crystal, functional, remark, result
"Br-doped Cu(111) (one substitutional dopant, site 2.1 Å below the surface)", rev-vdW-DF2, -, height of Br above the clean surface's top atoms -2.00 Å; displacement of Br from the lattice site 0.06 Å; distance from Br to the nearest Cu 2.61 Å; Bader charge of Br -0.38 e; largest displacement of a host atom 0.29 Å
single Br-for-W substitution 5.1 Å under the terminating Si plane of tetragonal WSi2(112), rev-vdW-DF2, "metastable, as a structure with a displaced host atom lies lower", height of Br above the clean surface's top atoms -5.08 Å; displacement of Br from the lattice site 0.80 Å; distance from Br to the nearest Si 2.42 Å; distance from Br to the nearest W 2.70 Å; Bader charge of Br -0.76 e; largest displacement of a host atom 0.49 Å
Br in place of one Co atom 4.0 Å below the ferromagnetic Co(0001) surface, rev-vdW-DF2, -, height of Br above the clean surface's top atoms -3.95 Å; displacement of Br from the lattice site 0.02 Å; distance from Br to the nearest Co 2.53 Å; Bader charge of Br -0.41 e; change in the slab's magnetic moment -1.4 μB; largest displacement of a host atom 0.17 Å